Task: estimate the rev-vdW-DF2 result for the reaction AlH(CH3)I* → Al(CH3)I* + H* on Al/Cu-terminated η2-CuAl(001) (axes b < c < a) (remark: this method puts whole depositions too far uphill).
Answer: ΔE of reaction with adsorbates at infinite separation 0.34 eV

Task: estimate the ωB97M-V/SMD//B3LYP-D4 result for Si-O bond scission in Si(OSiH3)(CH3)2-OSiH3 (low-k OSG cluster model) by aqueous HF in the presence of H3PO4 (3 further explicit waters, etchant at 1 mol/L, its parts already together, associative path) (remark: this method missed its lab check; in ωB97M-V/SMD it lies below a neighboring minimum, so is no barrier from that side).
Answer: G_rel of transition state 2 (H transfer and Si–O bond rupture, 25 °C, zero at the isolated reactants) 79.4 kJ mol⁻¹

Q: What does PBEsol on rescaled r2SCAN geometries give for an interstitial Cl atom in tetragonal iridium oxide (IrO2) in No. 136 (Cl takes a site of O and pushes that atom out, under 1 bar each of HCl and H2, if no compound forms) (remark: not checked against measurements)?
A: The base-10 logarithm of the solid solubility of chlorine at 100 °C in atoms per matrix atom is -98.9, the base-10 logarithm of the solid solubility of chlorine at 400 °C in atoms per matrix atom is -56.8 and the base-10 logarithm of the solid solubility of chlorine at 800 °C in atoms per matrix atom is -37.2.

Q: What does r2SCAN give for an added fluorine atom in amorphous Ru37Ta37N26 (in one cell, at the highest saddle of the easiest endless path, with nearby atoms Ta 2.07, Ta 2.12, Ru 2.17 Å away) (remark: a learned potential made the glass; no mode is imaginary here, as the unstable one also moves the host)?
A: The lowest of the three normal-mode frequencies of fluorine in a rigid host is 110 cm^-1, the partial-Hessian vibrational frequency (only the F atom displaced, middle of three modes) is 300 cm^-1 and the highest of the three normal-mode frequencies of fluorine in a rigid host is 487 cm^-1.

Task: estimate the r2SCAN+rVV10 result for Sr adatom on free-standing 1H-WS2 monolayer with a WS_3 vacancy cut from the upper face, one W removed with three of its S neighbours (at the transition state for passing through).
Answer: out-of-plane position relative to the sheet center plane -0.55 Å, q_Bader(Sr) 1.36 e, Hirshfeld magnetic moment of Sr 0.00 μ_B, spin moment of the whole cell (N↑ − N↓) 0.0 μ_B, shortest Sr-S distance 2.69 Å and shortest Sr-W distance 3.19 Å

Q: What does r2SCAN give for an O atom (bonded to 1 In and 2 Ga; 3.76 Å from the defect) at interstitial H (charge +1; as a hydroxyl; nearest metals Ga at 2.4 Å, Zn at 2.6 Å, Ga at 2.7 Å, Ga at 2.9 Å and Zn at 3.0 Å) in amorphous mixed oxide of indium, gallium and zinc in the atomic proportions 1:3:2 (remark: not checked against measurements; a learned potential made the glass; without the cell's charged background, about 0.2 eV higher per unit of positive charge; with the core hole its sign may differ)?
A: The initial-state O 1s core-level binding energy shift relative to the O average in the defect-free film is 0.10 eV and the O 1s BE shift (initial state only, same atom, defective minus pristine) is 0.05 eV.

Q: What does RPBE//rev-vdW-DF2 give for the reaction Sc(N(CH3)2)3* → Sc(CH3NCH2)(N(CH3)2)2* + H* on Al/Sc-terminated Al3Sc(111) precovered with 3.4 N(CH3)2 per nm² (2.03 nm² cell) (remark: the layer rearranges into a higher form than its reference, and a lower one may exist; an adsorbed state may be short-lived; the surface itself rearranges; the reactant is unbound in this method, so this means little)?
A: The intrinsic activation energy of the surface step, from the adsorbed reactant is 0.82 eV.

Q: What does ωB97M-V//ωB97X-D3(BJ) give for the gas-phase ligand exchange between Ti(N(CH3)2)4 and SiH(CH3)3 yielding TiH(N(CH3)2)3 and Si(CH3)3(N(CH3)2) (remark: not checked against measurements)?
A: The enthalpy of reaction at 298 K is 32.6 kJ mol⁻¹, the Gibbs free energy of the products relative to the reactants at 100 °C and 1 bar is 29.7 kJ mol⁻¹, the Gibbs free energy of the products relative to the reactants at 200 °C and 1 bar is 28.2 kJ mol⁻¹, the Gibbs free energy of the products relative to the reactants at 300 °C and 1 bar is 26.6 kJ mol⁻¹ and the Gibbs free energy of the products relative to the reactants at 400 °C and 1 bar is 24.8 kJ mol⁻¹.

Task: estimate the rev-vdW-DF2 result for the band of the symmetric C-H stretch of CH2 bonded to C and three Mo (one mode per cell) at the reacting site before the step Et* + H* → C2H6 (earlier: C2H6 dissociates at a bond to H) on clean Mo(110) (1.1 nm² cell) (remark: not checked against measurements).
Answer: surface-normal component of the infrared intensity per cell 0.0 km/mol

Q: What does r2SCAN give for a Ga atom (bonded to 4 O; 3.91 Å from the defect) at interstitial H (charge +1; as a hydroxyl; nearest metals Ga at 2.2 Å, Ga at 2.5 Å, In at 2.6 Å, Ga at 2.8 Å and Ga at 3.0 Å) in amorphous InGaO_x (In/Ga = 1/5) (remark: such values missed their lab check; a learned potential made the glass)?
A: The NQCC C_Q for Ga-71 is -22.1 MHz and the electric field gradient asymmetry parameter is 0.75.

Task: estimate the HSE06 result for substitutional Ni on the Si site in orthorhombic disilicon dinitride oxide (Si2N2O) in No. 36 (net spin 4 μB at charge 0 and 3 μB at charge -1) (remark: the spin is unsure; such values missed their lab check).
Answer: relaxation energy in charge state 0, from the equilibrium geometry of charge state -1 0.69 eV, Huang–Rhys factor S for relaxation in charge state 0 from the geometry of charge state -1 9.8, effective phonon energy ħΩ in charge state 0, along the 0/-1 configuration coordinate 56 meV, relaxation energy in charge state -1, from the equilibrium geometry of charge state 0 0.81 eV, Huang–Rhys factor S for relaxation in charge state -1 from the geometry of charge state 0 11 and effective phonon energy ħΩ in charge state -1, along the 0/-1 configuration coordinate 64 meV

Task: estimate the rev-vdW-DF2 with HSE06 band edges result for Pb on Ge's site in α-quartz GeO2 in P3121 (with the pure elements as reservoirs) (remark: not converged with the cell's size; not checked against measurements).
Answer: defect formation energy E^f for a mid-gap Fermi level 3.28 eV and most stable charge state with the Fermi level at midgap 0.00 e

Task: estimate the r2SCAN result for polar orthorhombic (Pca21) ZrO2 with Si on 3.12% of the cation sites and Ce on 3.12% of the cation sites (stress-free, one quasi-random Zr30SiCeO64 cell, single domain, axis 1 the long one and 3 along the polarization as counted from fluorite) (remark: not checked against measurements; uncertain, as one strain is very soft).
Answer: d33 -2.5 pm/V, d31 -5.3 pm/V, d32 -3.3 pm/V, d15 -6.7 pm/V and d24 13.4 pm/V

Task: estimate the r2SCAN result for an O atom (bonded to 3 In; 3.93 Å from the defect) at an O vacancy (charge 0; the missing O was bonded to 3 In; nearest metals In at 1.5 Å, In at 2.3 Å, In at 2.8 Å, In at 3.8 Å and In at 3.9 Å) in amorphous mixed oxide of indium, gallium and zinc in the atomic proportions 4:1:1 (remark: not checked against measurements; a learned potential made the glass; includes a lasting rearrangement of the glass; with the core hole its sign may differ).
Answer: initial-state O 1s core-level binding energy shift relative to the O average in the defect-free film -0.31 eV and O 1s BE shift (initial state only, same atom, defective minus pristine) 0.10 eV

Task: estimate the DD-PBE0 on HSE06 geometries result for La on Hf's site next to Zr on Hf's site in monoclinic HfO2 in P21/c (charge +1, spin 1, about C1 symmetry, nucleus: O with 1 Zr at 2.09 Å, 2 Hf at 2.11 to 2.25 Å and 1 O at 2.29 Å, 2.29 Å from the atom with the most spin).
Answer: a_iso(¹⁷O) -25.3 MHz, axial component of the ¹⁷O hyperfine tensor, (A∥ − A_iso)/2 -34.8 MHz, oxygen-17 quadrupole coupling constant (QCC) -7.16 MHz and net spin within the atom's Voronoi cell 0.436 electrons

Task: estimate the HSE06 result for substitutional Cr on the Ti site in anatase titanium dioxide in No. 141 (charge +2, spin 1, about Cs symmetry, nucleus: O with 3 Ti at 1.92 to 1.99 Å, 4.35 Å from the atom with the most spin, mean of 2 alike) (remark: a lower, rearranged state exists; the ground state is unsure).
Answer: a_iso(¹⁷O) -3.26 MHz, axial component of the ¹⁷O hyperfine tensor, (A∥ − A_iso)/2 -2.50 MHz, oxygen-17 quadrupole coupling constant (QCC) -1.17 MHz, asymmetry parameter η 0.75, net spin within the atom's Voronoi cell 0.027 electrons and s contribution to the site's PAW-sphere spin magnetisation 0.001 electrons